crystal  space group  system  theory  remark  result
Al2GaIn3N6  R3  neutral v_In defect, 24 atoms/cell  mTASK  -  net spin magnetization integrated over the cell 3 Bohr magnetons; largest local magnetic moment (spin contribution) 0.638 Bohr magnetons
Ba5Sb4  P2_1/c  Pb_Sb defect (7-fold site), 1 in every 16 substituted  DFT (PBEsol)  doubtful: the moment doesn't fit the electron count, so bands are partly filled on this k-mesh  net spin magnetization integrated over the cell 0.501 Bohr magnetons; largest local magnetic moment (spin contribution) 0.195 Bohr magnetons
ZnN2O6  Pa-3  neutral v_Zn defect, 36 atoms/cell  PBEsol+D3(BJ)  -  net spin magnetization integrated over the cell 1.999 Bohr magnetons; largest local magnetic moment (spin contribution) 0.071 Bohr magnetons
Hg3AsS4Br  P63mc  Tl substituting for Hg, 1 in 12  r2SCAN meta-GGA  doubtful  net spin magnetization integrated over the cell 0.333 Bohr magnetons; largest local magnetic moment (spin contribution) 0.077 Bohr magnetons
Ge2N2O  Cm  W_Ge defect, 1 in every 12 substituted  BLYP  -  net spin magnetization integrated over the cell 1.992 Bohr magnetons; largest local magnetic moment (spin contribution) 1.316 Bohr magnetons
orthorhombic beryllium silicon nitride  Pna2_1  Bi_Be defect, 1 in every 8 substituted  r2SCAN meta-GGA  -  net spin magnetization integrated over the cell 1 Bohr magnetons; largest local magnetic moment (spin contribution) 0.126 Bohr magnetons
Li2TaNbO6  R3  Ti substituting for Ta, 1 in 4  PBEsol+U  -  net spin magnetization integrated over the cell 1 Bohr magnetons; largest local magnetic moment (spin contribution) 0.170 Bohr magnetons
Al2Ga2P3As  P3m1  neutral v_Al defect (next to 4 P), 32 atoms/cell  r2SCAN meta-GGA  doubtful: the moment doesn't fit the electron count, so bands are partly filled on this k-mesh  net spin magnetization integrated over the cell 1.222 Bohr magnetons; largest local magnetic moment (spin contribution) 0.397 Bohr magnetons
scheelite-type yttrium vanadate  I4_1/a  Zn_V defect, 1 in every 4 substituted  r2SCAN meta-GGA  -  net spin magnetization integrated over the cell 3 Bohr magnetons; largest local magnetic moment (spin contribution) 0.735 Bohr magnetons
HgCd2S3  P1  Cu_Hg defect, 1 in every 6 substituted  r2SCAN meta-GGA  -  net spin magnetization integrated over the cell 0.954 Bohr magnetons; largest local magnetic moment (spin contribution) 0.328 Bohr magnetons
rock-salt TiN  Fm-3m  Cr substituting for Ti, 1 in 16  r2SCAN+rVV10  doubtful  net spin magnetization integrated over the cell 2.753 Bohr magnetons
LiNa3Cs2As2  Pm  Pb_Na defect (next to 3 As, 1 Li and 2 Na), 1 in every 12 substituted  r2SCAN+rVV10  doubtful: the moment doesn't fit the electron count, so bands are partly filled on this k-mesh  net spin magnetization integrated over the cell 0.750 Bohr magnetons; largest local magnetic moment (spin contribution) 0.140 Bohr magnetons